- monoclinic HfO2 [P21/c], Lu on Hf's site, charge 0, spin 1/2, about C1 symmetry, nucleus: Lu with 7 O at 2.14 to 2.33 Å, part of the defect, 2.25 Å from the atom with the most spin: PBEsol on HSE06 geometries (remark: a lower, rearranged state exists; the isotropic part lacks core polarization) Fermi contact hyperfine coupling of ¹⁷⁵Lu -19.2 MHz, anisotropic ¹⁷⁵Lu hyperfine constant b (A∥ = a + 2b) 2.43 MHz